Calculated properties

We ran HSE06 ΔSCF on r²SCAN geometries on an In atom (with a share of the trapped electrons; neighbours O at 2.28 and 2.30 Å; nearest metal Zn at 3.39 Å; 3.65 Å from the defect) at an O vacancy holding one H (charge -1; as H on metal; the missing O was bonded to 2 In and 1 Ga; nearest metals Ga at 1.6 Å, In at 2.3 Å, Ga at 3.3 Å, In at 3.6 Å and In at 3.7 Å) in low-density amorphous InGaZnO4 (4.75 g/cm³) (remark: not checked against measurements; a learned potential made the glass; metals trap two of the electrons, and in HSE06 such forms are almost never as stable as charge +1; without the cell's charged background, about 0.2 eV higher per unit of positive charge) and found that its In 3d binding energy relative to the average for indium in the defect-free film is -0.14 eV.